orthorhombic FeGaGe [Fddd], (111) facet / r2SCAN / electron work function 4.27 eV
LiAgF4 [C2/c] / r2SCAN / G-modulus 22 GPa / Young modulus 56 GPa
tetragonal MgCdTe2 [P-4m2] / r2SCAN / average volume per atom 34.5 Å³ per atom
NaInSi2O6 clinopyroxene / r2SCAN+rVV10 / G-modulus 57 GPa / Young modulus 147 GPa
orthorhombic K2Cu(CO3)2 [Fdd2] / a test of r2SCAN+rVV10's magnetic order (no splitting calculated) (remark: not an altermagnet) / average altermagnetic spin splitting (HSE06) 0.000 eV
orthorhombic CuRuO4 [Pnc2] / HSE06 / maximum on-site magnetic moment 1.39 μB / saturation magnetization 0.00 T / energy of the lowest non-ferromagnetic order relative to the ferromagnetic state -151 meV per magnetic atom
monoclinic CuC5H6O4·H2O [P2_1/c] / r2SCAN+U+rVV10 / heat of formation -0.67 eV atom⁻¹
cubic TiMoRe2 [Fm-3m] / r2SCAN / compression modulus 290 GPa